Simulation summary

Zn2HgSeTe2 (No. 119) was studied in Stillinger-Weber (force field), where its average volume per atom equals 28.0 Å³ per atom.
Within rVV10, NbCrS4 (No. 187) ((0001)-plane biaxial strain: -1.2%) (remark: doubtful) is found to have a calculated E_g of 0.00 eV.
Within GGA-PBEsol, BiTlS2 (No. 166) (uniaxial strain ∥ [11-20]: -3.6%, transverse dimensions constant) is found to have an energy relative to the unstrained structure of 9.996 meV atom⁻¹ and a uniaxial normal stress (compression negative) of -3.439 GPa.
Sn2GeSiO8 (No. 6) ((001)-plane biaxial strain: -0.75%) was studied in GGA-PBEsol, where its direction-averaged hole mass m_h (harmonic mean) equals 1.626 m_e, its energy relative to the unstrained structure equals 1.202 meV atom⁻¹ and its mean in-plane stress (negative in compression) equals -2.247 GPa.
Within r2SCAN meta-GGA, ScNa3F2Cl4 (No. 139) is found to have an average volume per atom of 29.8 Å³ per atom.
Within rev-vdW-DF2, MoPtSeTe3 (No. 156) is found to have an electronic DOS in a window of about ±0.2 eV centered on the Fermi energy of 0.424 states/eV per atom.
MgTe (No. 186) (+2% strain applied along the [11-20] axis) was studied in GGA-PBEsol, where its total (electronic + ionic) dielectric constant equals 8.0. When unstrained MgTe (β, wurtzite, P63mc) is measured, the static permittivity is 6.1.
Within GGA-PBE, Ga3Ir2La2Sb3 (No. 8) ((001)-plane biaxial strain: +1%) is found to have a distance from iridium to the furthest atom in its first coordination sphere of 2.609 Å and a strain along the (001) plane normal of -1.024 %.